According to r²SCAN, Nb3Al2N in P4_132, No. 213 has a crystal density of 6.62 g/cm^3, a ΔE vs. competing phases of -38 meV/atom, an atomization energy per atom of 6.00 eV/atom and an electronic DOS g(EF) of 0.33 per eV per atom. Experimentally, Nb3Al2N (P4132) has a density of 6.61 g/cm³ (cubic, X-ray density from lattice parameter).
According to r²SCAN, Mn6Co5Ge in P3m1, No. 156 has a crystal density of 8.04 g/cm^3, a ΔE vs. competing phases of 56 meV/atom, an atomization energy per atom of 4.09 eV/atom and an electronic DOS g(EF) of 0.43 per eV per atom.